Computed values

| Crystal | Space group | Functional | DOS within ~0.4 eV of EF [states/eV per atom] |
|---|---|---|---|
| lanthanum indium oxide (La9In3O2) | P-3m1, no. 164 | MS-PBEl | 0.899 |